Formula  Symmetry  Case  Method  Remark  Result
o-hafnium(IV) oxide  No. 29  N interstitial  DFT (r2SCAN)  -  Bader charge of the N atom (defect charge +3) 0.33 e; Bader charge of the N atom (defect charge +2) 0.09 e; Bader charge of the N atom (defect charge +1) -0.24 e; Bader charge of the N atom (defect charge 0) -0.55 e; Bader charge of the N atom (defect charge -1) -0.99 e; Bader charge of the N atom (defect charge -3) -1.69 e
tetragonal barium metatitanate  No. 99  N at the O position, on the 2c site with 2 Ti neighbours at a mean 1.99 Å  DFT (r2SCAN)  the perfect host is probably unstable at 0 K; this charge state isn't settled  Bader charge of the N atom (defect charge +3) -0.23 e
bixbyite In2O3  Ia-3  interstitial N  DFT (r2SCAN)  -  Bader charge of the N atom (defect charge +3) 0.47 e; Bader charge of the N atom (defect charge +2) 0.14 e; Bader charge of the N atom (defect charge +1) -0.21 e; Bader charge of the N atom (defect charge 0) -0.58 e
(0001)-oriented 4H-SiC with its surface capped by H atoms  -  neutral N atom on Si's site, 0.98 nm² cell  r2SCAN+rVV10  charges from the smooth valence density  Bader charge of the N atom (in the top atomic layer, without that site's H) -0.74 e
monoclinic ZrO2  P21/c  N on O's site, on the 4e site with 3 Zr + 1 O neighbours at a mean 2.21 Å  DFT (r2SCAN)  this charge state isn't settled  Bader charge of the N atom (defect charge +3) -0.27 e
diamond cubic elemental silicon  -  N substitutional  DFT (r2SCAN)  may be far off, from a poor partition  Bader charge of the N atom (defect charge 0) -2.21 e; Bader charge of the N atom (defect charge -1) -2.25 e